First-principles data

We ran PBEsol on Os_Ta at the 71° mixed 1/2⟨111⟩ dislocation in Ta (Im3̄m) (b = 1/2⟨111⟩, ξ ∥ ⟨111⟩, (110) glide plane, defect repeated periodically every 8.5 Å along the line) and found that its dNN(Os) in the bulk is 2.78 Å and its Löwdin atomic charge on Os (bulk) is 0.25 e.